Calculated properties

When the etch step (*O)2SiCl2 + HCl(g) + H2O(g) → (*O)SiCl3 + *OH + H2O(g) (HCl breaking the Si-O back bond, with H2O as the proton's relay; once the site has reacted with 1 HCl) on α-cristobalite SiO2(101) surface with 4.9 single silanols/nm² (computational cell spanning 1.63 nm² in the surface plane) is calculated with RPBE//r²SCAN+rVV10 (remark: not checked against measurements), the relative energy of the separated products (separated reactants = 0) is 0.99 eV, the energy of reaction for the most favourable site examined, with reactants and products at infinite separation is 0.19 eV and the relative energy of the adsorbed product state (separated reactants = 0) is 0.73 eV.

We ran r²SCAN+rVV10 on the etch step (*N)SiF3 + H2O(g) → *NH + SiF3(OH)(g) (H2O breaking the last Si-N back bond; once the site has reacted with 2 HF) on NH2/NH-terminated a-Si3N4 (4.3 NH2 nm⁻², 4.3 NH nm⁻²) (at the silicon atom originally bound to fluorine at 1.58, 1.58 and 1.58 Å and to nitrogen at 1.67 Å, with the 1.67 Å bond being cleaved, 1.16 nm² slab model) (remark: not checked against measurements; its edge-sharing tetrahedra may be unusually reactive; one patch of a glass that a learned potential made; one site of one small amorphous model; the surface is metastable, as it has a lower form) and found that its relative energy of the separated products (separated reactants = 0) is 0.21 eV, its relative energy of the adsorbed product state (separated reactants = 0) is -0.80 eV and its desorption energy of the gas-phase product is 1.01 eV.